{"compound": "HfCaN2", "space_group": "I4_1/amd, tetragonal", "method": "r²SCAN", "D_calc [g/cm³]": 7.97, "crystal binding energy relative to isolated atoms [eV per atom]": 6.24}
{"compound": "Y5Ir13", "space_group": "P-6m2", "method": "r²SCAN", "D_calc [g/cm³]": 15.42, "ΔE vs. competing phases [meV per atom]": -6, "crystal binding energy relative to isolated atoms [eV per atom]": 7.01, "total DOS at the Fermi energy [per eV per atom]": 0.68}
{"compound": "SnW2", "space_group": "P4/nmm, tetragonal", "method": "r²SCAN", "D_calc [g/cm³]": 14.00, "crystal binding energy relative to isolated atoms [eV per atom]": 6.08, "total DOS at the Fermi energy [per eV per atom]": 0.53}
{"compound": "Cr7NiN8", "space_group": "P4/mmm, tetragonal", "method": "r²SCAN", "D_calc [g/cm³]": 6.28, "ΔE vs. competing phases [meV per atom]": 62, "crystal binding energy relative to isolated atoms [eV per atom]": 4.90, "total DOS at the Fermi energy [per eV per atom]": 0.29}
{"compound": "ReCo3Ni2", "space_group": "P-62m", "method": "r²SCAN", "D_calc [g/cm³]": 11.79, "ΔE vs. competing phases [meV per atom]": 94, "crystal binding energy relative to isolated atoms [eV per atom]": 5.12, "total DOS at the Fermi energy [per eV per atom]": 0.51}
{"compound": "TlAs", "space_group": "F-43m, cubic", "method": "r2SCAN+rVV10", "D_calc [g/cm³]": 7.68, "ΔE vs. competing phases [meV per atom]": 109, "crystal binding energy relative to isolated atoms [eV per atom]": 2.62, "total DOS at the Fermi energy [per eV per atom]": 0.02}
{"compound": "Pd7Se4", "space_group": "P-43m", "experimental value": "Pd7Se4 (P21212): density 9.39 g/cm³ (annealed at 405 C)", "method": "r²SCAN", "D_calc [g/cm³]": 8.53, "ΔE vs. competing phases [meV per atom]": 187, "crystal binding energy relative to isolated atoms [eV per atom]": 3.64, "total DOS at the Fermi energy [per eV per atom]": 1.05}
{"compound": "AlNaSi2O6 jadeite", "experimental value": "density 3.3 g/cm³ (jadeite, specific gravity)", "method": "r²SCAN", "D_calc [g/cm³]": 3.34, "ΔE vs. competing phases [meV per atom]": -6, "crystal binding energy relative to isolated atoms [eV per atom]": 6.11}